First-principles data

compound; symmetry; case; method; remark; result
4H-SiC; P63mc; interstitial N, in its lowest form at each charge; r²SCAN; not checked against measurements; "defect relaxation volume in charge state -1 at E_F = E_VBM 10.8 Å^3; relaxation volume (charge state -1, electron reservoir at the CBM) 10.4 Å^3; rate of change of the formation energy with equibiaxial tensile strain in (001), charge -1, Fermi level at the top of the valence band -365 meV/%; strain sensitivity of the defect formation energy under [100] uniaxial tensile stress, signed minimum over orientations (q = -1, Fermi level at VBM) -223 meV/%; strain coefficient of the formation energy (tension positive) for uniaxial loading along [100] with free lateral relaxation, most positive over orientations, charge -1, Fermi level at E_V 9 meV/%"
zinc-blende GaP; F-43m; W on Ga's site, in its lowest form at each charge; DD-r²SCAN; not checked against measurements; "defect relaxation volume in charge state +1 at E_F = E_VBM 4.8 Å^3; relaxation volume (charge state +1, electron reservoir at the CBM) 1.9 Å^3; rate of change of the formation energy with equibiaxial tensile strain in (001), charge +1, Fermi level at the top of the valence band -31 meV/%; strain derivative of the defect formation energy under uniaxial tension along [110], charge state +1, Fermi level at the VBM -15 meV/%"